First-principles data

Fe$_2$SiGe (space group P2$_1$, monoclinic) | GGA-PBEsol | density of states within about 0.2 eV of the Fermi level 0.968 states/eV per atom | spin polarisation near the Fermi level -33.99 % | largest spin moment on one atom 0.975 μB
C$_2$H$_3$AuClN (space group P2$_1$/m, monoclinic), at 1 GPa | rVV10 | lowest optical phonon at the zone centre (negative if imaginary) 26.68 cm⁻¹
Hg$_4$SSe$_2$Te (space group P$\bar{4}$m2, tetragonal) | Stillinger-Weber (force field) | volume 29 Å³/atom
C$_4$H$_8$I$_4$Sn (space group P$\bar{4}$2$_1$c, tetragonal), at 6 GPa | r2SCAN+D3(BJ)-ATM+SOC | calculated band gap 3.0 eV